## a-InGaZnO₄ model prepared by cooling at 3 K/ps, O atom (bonded to 1 Ga and 2 Zn; to 2 Ga and 2 Zn without the defect; 2.13 Å from the defect) at an O vacancy (charge 0; the missing O was bonded to 2 In, 1 Ga and 1 Zn; nearest metals Zn at 1.5 Å, In at 1.9 Å, Ga at 2.1 Å, In at 3.0 Å and Ga at 3.6 Å)
r2SCAN results
remark: such values missed their lab check; a learned potential made the glass; includes a lasting rearrangement of the glass
¹⁷O quadrupole coupling C_Q (eQV_zz/h): 6.01 MHz
η (EFG): 0.60